Relaxed structures from a DFT study of the aqueous cleavage of the Si-O bond of SiF3-OB(OH)2 (a cluster model of borosilicate glass) by H3PO4; 3 further explicit waters

They can include metastable forms and fragments. Learned potentials proposed many of the starting structures.

An intermediate (1 B, 3 F, 11 H, 10 O, 1 P and 1 Si atoms, singlet), relaxed in B3LYP-D4 in a continuum of water:
27
pbc="F F F"
O 1.858 -2.131 -0.957
B 1.998 -1.558 0.295
O 3.087 -1.849 1.056
O 0.982 -0.718 0.657
Si 0.569 0.286 1.899
F 1.99 -0.042 2.771
F -0.312 -0.241 3.157
F 0.976 1.859 1.836
O -2.069 -0.378 -0.975
P -1.436 0.886 -0.356
O -2.582 1.927 -0.349
O -0.285 1.425 -1.24
O -0.973 0.671 1.084
O -2.572 3.694 1.492
O 1.121 -0.053 -2.716
O -0.871 -2.532 -1.497
H 2.568 -2.746 -1.203
H 3.062 -1.358 1.898
H -1.516 -1.244 -1.155
H -2.559 2.641 0.393
H 0.277 0.777 -1.835
H -1.904 4.379 1.327
H -2.313 3.292 2.338
H 1.423 -0.837 -2.208
H 0.597 -0.408 -3.452
H -1.211 -3.246 -0.936
H 0.095 -2.497 -1.323

The products' complex (1 B, 3 F, 11 H, 10 O, 1 P and 1 Si atoms, singlet), relaxed in B3LYP-D4 in a continuum of water:
27
pbc="F F F"
O -2.441 -1.622 0.435
B -2.229 -0.964 1.619
O -0.972 -1.108 2.172
O -3.239 -0.248 2.189
Si -0.14 2.056 0.085
F -1.666 1.511 -0.055
F -0.701 3.5 0.742
F 0.656 1.712 1.464
O 1.34 -1.273 0.962
P 1.425 -0.618 -0.449
O 0.398 0.492 -0.616
O 2.877 -0.121 -0.589
O 1.192 -1.695 -1.537
O -0.854 -3.134 -1.213
O 3.135 2.003 -1.892
O 0.64 2.829 -1.163
H -3.329 -1.49 0.07
H -0.838 -0.644 3.013
H 0.436 -1.257 1.41
H 0.352 -2.303 -1.414
H 0.554 3.795 -1.149
H -1.427 -2.641 -0.576
H -0.626 -3.966 -0.768
H 3.031 0.745 -1.169
H 3.199 1.851 -2.848
H 2.236 2.391 -1.739
H -3.011 0.201 3.017
